Computed values

NbNiAs, (100) film, about 9 Å thick, with Ge for the outermost As; DFT (r2SCAN); work function: 4.81 eV
Zr2AuAl2 [P4/mbm], (100) surface, 9.8 Å film; hybrid DFT (HSE06); calculated band gap: 0.00 eV